{"formula": "Ag1 Au4 Ni4 Pd1 Sr2", "sg": "C2", "xc": "WC", "remark": "doubtful: it includes the strain energy of another functional's geometry", "ΔE_mix vs. P6̄m2 Sr₂AgPdAu₈ and P6̄m2 Sr₂AgPdNi₈ [meV atom⁻¹]": 9.406}
{"formula": "O9 Sr3 Ta1 Ti2", "sg": "P3̄m1", "case": "neutral Sr on the Ti site, 45-atom cell, from the pure elements", "xc": "r2SCAN+SOC", "remark": "doubtful: it includes the strain energy of another functional's geometry", "defect formation enthalpy ΔHf [eV]": 3.76}
{"formula": "Al4 Ga4 N7 P1", "sg": "Cm", "case": "neutral P self-interstitial, 32-atom cell", "xc": "TM", "remark": "doubtful", "total magnetic moment per cell [μB]": 0.500, "highest spin magnetic moment among all atomic sites [μB]": 0.137}
{"formula": "Mg4 Sn3", "sg": "Immm", "case": "(110) slab, 7.9 Å film", "xc": "LDA", "remark": "doubtful", "density of states N(E) averaged over approximately EF ± 0.2 eV [states/eV per atom]": 0.533}